Computed values

* BaGdF5 (C2/c), at 300 K: DFT-r2SCAN intragrain lattice thermal conductivity along a for a grain size of 100 nm 2.1 W/mK, single-grain lattice thermal conductivity κl (b axis, 100 nm grain) 1.2 W/mK, κL ∥ c (within one 100 nm grain) 1.9 W/mK
* Ba3CaSi2 (Ibam), at 300 K: DFT-r2SCAN intragrain lattice thermal conductivity along a for a grain size of 100 nm 0.67 W/mK, single-grain lattice thermal conductivity κl (b axis, 100 nm grain) 0.73 W/mK, κL ∥ c (within one 100 nm grain) 1.3 W/mK
* Ca2PdNbO6 (P21/m), at 300 K: DFT-r2SCAN intragrain lattice thermal conductivity along a for a grain size of 100 nm 3.8 W/mK, single-grain lattice thermal conductivity κl (b axis, 100 nm grain) 4.5 W/mK, κL ∥ c (within one 100 nm grain) 3.3 W/mK
* CrVO3 (R3c), at 600 K: r2SCAN+U intragrain lattice thermal conductivity along a for a grain size of 100 nm 8.6 W/mK, single-grain lattice thermal conductivity κl (b axis, 100 nm grain) 8.6 W/mK, κL ∥ c (within one 100 nm grain) 9.5 W/mK
* Na2TeO4 (Pbcn), at 300 K: DFT-r2SCAN intragrain lattice thermal conductivity along a for a grain size of 100 nm 1.0 W/mK, single-grain lattice thermal conductivity κl (b axis, 100 nm grain) 0.83 W/mK, κL ∥ c (within one 100 nm grain) 2.1 W/mK
* Pt2Se3S (P-3m1), at 300 K: r2SCAN+rVV10 intragrain lattice thermal conductivity along a for a grain size of 100 nm 21 W/mK, single-grain lattice thermal conductivity κl (b axis, 100 nm grain) 21 W/mK, κL ∥ c (within one 100 nm grain) 1.2 W/mK
* La3InS6 (P21212), at 600 K: DFT-r2SCAN intragrain lattice thermal conductivity along a for a grain size of 100 nm 0.73 W/mK, single-grain lattice thermal conductivity κl (b axis, 100 nm grain) 0.67 W/mK, κL ∥ c (within one 100 nm grain) 1.1 W/mK
* K2PdF4 (C2/m), at 300 K: DFT-r2SCAN intragrain lattice thermal conductivity along a for a grain size of 100 nm 1.2 W/mK, single-grain lattice thermal conductivity κl (b axis, 100 nm grain) 1.9 W/mK, κL ∥ c (within one 100 nm grain) 1.2 W/mK
* SrRh2(P2O7)2 (P-1), at 600 K: DFT-r2SCAN intragrain lattice thermal conductivity along a for a grain size of 100 nm 1.7 W/mK, single-grain lattice thermal conductivity κl (b axis, 100 nm grain) 1.8 W/mK, κL ∥ c (within one 100 nm grain) 1.6 W/mK
* Cr5Ge3 (I4/mcm), at 600 K: DFT-r2SCAN (remark: metallic, and in good metals electrons carry most of the heat; the lattice part leaves out scattering by electrons, so may be too high) intragrain lattice thermal conductivity along a for a grain size of 100 nm 1.6 W/mK, single-grain lattice thermal conductivity κl (b axis, 100 nm grain) 1.6 W/mK, κL ∥ c (within one 100 nm grain) 1.1 W/mK
* Y6RuO12 (R-3), at 600 K: DFT-r2SCAN intragrain lattice thermal conductivity along a for a grain size of 100 nm 1.6 W/mK, single-grain lattice thermal conductivity κl (b axis, 100 nm grain) 1.6 W/mK, κL ∥ c (within one 100 nm grain) 1.9 W/mK
* RbLaSeS (R3m), at 300 K: r2SCAN+rVV10 intragrain lattice thermal conductivity along a for a grain size of 100 nm 2.8 W/mK, single-grain lattice thermal conductivity κl (b axis, 100 nm grain) 2.8 W/mK, κL ∥ c (within one 100 nm grain) 1.3 W/mK
* Pb2CdO2Br2 (C2/m), at 600 K: r2SCAN+rVV10 intragrain lattice thermal conductivity along a for a grain size of 100 nm 1.1 W/mK, single-grain lattice thermal conductivity κl (b axis, 100 nm grain) 1.3 W/mK, κL ∥ c (within one 100 nm grain) 0.64 W/mK
* La3WO6(BO3) (P63), at 300 K: DFT-r2SCAN intragrain lattice thermal conductivity along a for a grain size of 100 nm 1.1 W/mK, single-grain lattice thermal conductivity κl (b axis, 100 nm grain) 1.1 W/mK, κL ∥ c (within one 100 nm grain) 1.4 W/mK
* MgMn(CO3)2 (R-3), at 300 K: r2SCAN+U intragrain lattice thermal conductivity along a for a grain size of 100 nm 7.0 W/mK, single-grain lattice thermal conductivity κl (b axis, 100 nm grain) 7.0 W/mK, κL ∥ c (within one 100 nm grain) 5.4 W/mK
* BeSnSb2 (I-42d), at 300 K: r2SCAN+rVV10 intragrain lattice thermal conductivity along a for a grain size of 100 nm 6.2 W/mK, single-grain lattice thermal conductivity κl (b axis, 100 nm grain) 6.2 W/mK, κL ∥ c (within one 100 nm grain) 4.9 W/mK